amorphous indium gallium zinc oxide with an atomic ratio of In:Ga:Zn = 1:3:6, Zn atom (bonded to 4 O at 1.91 to 2.33 Å), sample 7, generated by quenching, no defect introduced by HSE06 on r2SCAN geometries (remark: such values missed their lab check; a learned potential made the glass) => C_Q(⁶⁷Zn) 33.8 MHz
a-GaZnO (Ga:Zn = 1:2), Zn atom (bonded to 5 O; to 4 O without the defect; 3.74 Å from the defect) at interstitial H (charge -1; as H on metal; nearest metals Zn at 1.6 Å, Zn at 1.7 Å, Zn at 2.0 Å, Zn at 2.7 Å and Zn at 3.4 Å) by DFT-r2SCAN (remark: such values missed their lab check; a learned potential made the glass; usually not the lowest form at this charge) => C_Q(⁶⁷Zn) 10.2 MHz, electric field gradient asymmetry parameter 0.38
a-InZnO (In:Zn = 1:2), Zn atom (with a share of the trapped electrons; neighbours O at 1.97, 2.03 and 2.06 Å; nearest metal In at 2.64 Å; 1.96 Å from the defect) at an O vacancy with one H 4.2 Å away (charge -1; as H on metal; the missing O was bonded to 2 In and 2 Zn; the metals nearest to the vacant site are In at 1.6 Å, Zn at 2.0 Å, Zn at 2.5 Å, In at 3.1 Å and Zn at 3.3 Å) by LAK on r2SCAN geometries (remark: such values missed their lab check; a learned potential made the glass; it may ionize in a larger cell; metals trap two of the electrons, and in HSE06 such forms are almost never as stable as charge +1) => C_Q(⁶⁷Zn) -14.6 MHz, electric field gradient asymmetry parameter 0.67
a-GaZnO (Ga:Zn = 1:1), Zn atom (bonded to 4 O; 3.42 Å from the defect) at interstitial H (charge -1; as H on metal; nearest metals Zn at 1.6 Å, Zn at 1.8 Å, Ga at 2.9 Å, Zn at 3.2 Å and Zn at 3.3 Å) by HSE06 on r2SCAN geometries (remark: such values missed their lab check; a learned potential made the glass; usually not the lowest form at this charge; the sign means little, as η is near 1) => C_Q(⁶⁷Zn) 32.6 MHz
amorphous indium gallium zinc oxide with an atomic ratio of In:Ga:Zn = 3:2:1, Zn atom (bonded to 5 O; 2.74 Å from the defect) at an O vacancy (charge +2; the missing O was bonded to 1 In, 1 Ga and 1 Zn; nearest metals In at 2.2 Å, Ga at 2.5 Å, Zn at 2.7 Å, Zn at 2.7 Å and In at 3.5 Å) by HSE06 on r2SCAN geometries (remark: such values missed their lab check; a learned potential made the glass) => C_Q(⁶⁷Zn) 25.8 MHz
amorphous In-Ga-Zn oxide (In:Ga:Zn = 2:3:1), Zn atom (bonded to 5 O; 3.64 Å from the defect) at an O vacancy (charge 0; the missing O was bonded to 3 In; nearest metals In at 1.8 Å, In at 2.0 Å, In at 2.5 Å, Zn at 3.4 Å and Ga at 3.5 Å) by LAK on r2SCAN geometries (remark: such values missed their lab check; a learned potential made the glass) => C_Q(⁶⁷Zn) 9.2 MHz
a-InZnO (In:Zn = 1:5), Zn atom (bonded to 4 O; 2.35 Å from the defect) at interstitial H (charge +1; as a hydroxyl; nearest metals Zn at 2.4 Å, Zn at 2.4 Å, Zn at 2.5 Å, In at 2.7 Å and Zn at 2.7 Å) by HSE06 on r2SCAN geometries (remark: such values missed their lab check; a learned potential made the glass) => C_Q(⁶⁷Zn) 13.0 MHz
a-GaZnO (Ga:Zn = 1:5), Zn atom (bonded to 3 O and 1 H; to 4 O without the defect; 1.85 Å from the defect) at an O vacancy holding one H (charge +1; as H on metal; the missing O was bonded to 4 Zn; nearest metals Zn at 1.6 Å, Zn at 2.0 Å, Zn at 2.1 Å, Zn at 2.9 Å and Zn at 3.5 Å) by HSE06 on r2SCAN geometries (remark: such values missed their lab check; a learned potential made the glass) => C_Q(⁶⁷Zn) 17.9 MHz